Calculated properties

## zinc sulphide (ZnS) (P6₂22, no. 180), temperature: 600, doping: 20
scattering in proportion to the density of states in r2SCAN with spin-orbit coupling results
Seebeck coefficient with 10²⁰ electrons per cm³ at 600 K, with scattering in proportion to the density of states: -9 μV/K
Seebeck coefficient with 10²⁰ holes per cm³ at 600 K, with scattering in proportion to the density of states: 79 μV/K